Simulation summary

crystal & symmetry & case & functional & remark & result & observed \\
\hline
hexagonal-diamond Ge & P63/mmc & (11-20) surface, 4.0 Å film, hydrogen-capped & PW91 & - & ionization energy 5.40 eV & - \\
(100) GaAl$_2$As$_3$ surface & I$\bar{4}$m2 & 6.0 Å thick layer & PBE+D3(BJ) & - & electron affinity 4.86 eV & - \\
Sb4S3SeTe2 & Pm & sheet, 3 layers & PBE+D3(BJ) & - & mean distance to the nearest neighbour 2.782 Å; height between the outermost atoms 25.97 Å; mean spacing of the layers 9.498 Å & - \\
(10$\bar{1}$0) CoPd surface & P$\bar{3}$m1 & 9.1 Å thick layer & PBE+rVV10L & - & calculated band gap 0.00 eV & bulk Pd0.5Co0.5 (alloy): band gap = 0 eV (metallic, no gap) \\
CoPtNiAl$_3$ & C2/m & palladium incorporated on the platinum sublattice (PdPt), 1/4 substitution & r²SCAN & doubtful & net spin moment of the cell 6.524 μB & - \\
ScSnSe2I & I-4m2 & - & GGA-PBE & - & lattice constant a 4.505 Å; lattice constant c 16.86 Å & - \\
(10$\bar{1}$0) ThRh$_2$ surface & P6$_3$/mmc & 8.1 Å thick layer & r²SCAN & - & mean distance to the nearest neighbour 2.648 Å; distance between the film's outermost nuclei 6.728 Å; shortest distance between two atoms 2.501 Å & - \\
orthorhombic SiS$_2$ & - & neutral vacant silicon site (VSi), 36-site supercell, μ_S at the S-rich limit & MACE-MPA-0+D3(BJ) (machine-learned potential) & - & formation energy 2.21 eV & - \\
(110) γ-CuI surface & - & 18.9 Å thick layer & HSE03 & - & electron affinity 2.80 eV & CuI (F-43m): electron affinity = 3 eV \\
Zr$_4$S$_4$TeSe$_3$ & - & 2D form & GGA-PBE & - & ionization energy 5.39 eV & - \\
HfGeO4 & P2/c & - & PW91 & - & mean electron effective mass 0.53 m_e & - \\
(100) Sr$_2$MgWO$_6$ surface & I4/m & 11.3 Å thick layer & r²SCAN & doubtful: it includes the strain energy of another functional's geometry & surface energy 1.50 J/m2 & - \\
BiSbSeTe$_2$ & C2/m & 2D form, 2L & BLYP+D3(BJ) & - & ionization energy 4.71 eV & - \\
BaSrHfTiO6 & F-43m & neutral Hf vacancy, 40-atom cell, from the pure elements & SevenNet-l3i5 (machine-learned potential) & - & formation energy 15.32 eV & - \\
(100) Ga$_5$P$_2$As$_2$Sb surface & Imm2 & 6.0 Å thick layer & GGA-PBEsol & - & work function 4.73 eV & - \\
ZrSSe & P$\bar{3}$m1 & 2D form, layer number N = 1 & LDA & doubtful & electron affinity 5.37 eV & - \\
PtSeTe & P3m1 & neutral Te vacancy, 27-atom cell, from the pure elements & AM05 & doubtful: it includes the strain energy of another functional's geometry & formation energy 2.44 eV & - \\
AuCuBi & P4/nmm & (100) surface, 4.2 Å film & GGA-PBEsol & - & density of states within about 0.2 eV of the Fermi level 0.532 states/eV per atom & - \\
ordered Sn$_{0.125}$Ge$_{0.25}$Si$_{0.625}$ & P3m1 & aluminum incorporated on the germanium sublattice (AlGe) (next to 1 Ge and 3 Si), 1/8 substitution & LDA & - & density of states within about 0.4 eV of the Fermi level 0.100 states/eV per atom & - \\
(100) ZrTiGeSi$_3$ surface & C2 & 6.5 Å thick layer & GGA-PBE & - & density of states within about 0.2 eV of the Fermi level 0.585 states/eV per atom & - \\
(010) Si$_2$GeN$_4$ surface & P2$_1$/m & 4.4 Å thick layer & HSE06@PBE & - & calculated band gap 1.91 eV & - \\
PbSi$_5$Ge$_6$ & P3m1 & bismuth incorporated on the germanium sublattice (BiGe) (site 2 of 6), 1/18 substitution & AM05 & - & density of states within about 0.4 eV of the Fermi level 0.206 states/eV per atom & - \\
ordered Si$_{0.25}$Ge$_{0.75}$ & P$\bar{4}$m2 & - & MACE-MPA-0 (machine-learned potential) & - & highest zone-centre vibration of the computed cell 343.0 cm⁻¹; energy of mixing from Ge and Si in the Fd-3m structure 9.275 meV/atom & - \\
(111) Ag surface & - & 12.0 Å thick layer & PET-OMat-S (machine-learned potential) & - & surface energy 0.69 J/m2 & Ag (Fm-3m): mean surface energy = 1.14 J/m² \\
(110) ordered Mg$_{0.6}$Zn$_{0.4}$O surface & I4/mmm & 8.6 Å thick layer & r²SCAN & doubtful: it includes the strain energy of another functional's geometry & surface energy 1.06 J/m2 & - \\
(0001) corundum-type In$_2$S$_3$ surface & - & 5.9 Å thick layer & HSE06+D3(BJ) & - & calculated smallest direct gap 2.377 eV & bulk In2S3 (β, I41/amd): smallest direct gap = 2.03 eV (300 K, optical) \\
In2TeS & P3m1 & - & LDA & doubtful: the gap is so narrow that the bands may be crossed or inverted & calculated band gap 0.09 eV & - \\
YCdInO$_4$ & R3m & neutral vacant indium site (VIn), supercell size: 28 atoms, reference: pure elements & LDA & - & formation energy 8.45 eV & - \\
(010) In$_4$AlP$_4$Sb surface & Cm & 8.4 Å thick layer & GGA-PBE & - & calculated smallest direct gap 1.265 eV & - \\
WO$_2$ & - & thin film exposing the (100) face, thickness ≈ 10 Å, Se substituted for the outermost O & GGA-PBEsol & - & work function 4.07 eV & - \\
Pb2SnSe3 & P-1 & Tl substituting for Sn, 1 in 4 & LDA & - & lattice constant a 4.245 Å; lattice constant b 7.286 Å; lattice constant c 11.24 Å; mean distance from the doped site to its 6 nearest neighbours 3.060 Å; change in volume per atom 0.414 % & - \\
(11$\bar{2}$0) AgIn surface & P$\bar{6}$m2 & 11.1 Å thick layer & PET-MAD-S 1.6 (machine-learned potential) & - & surface energy 0.51 J/m2 & - \\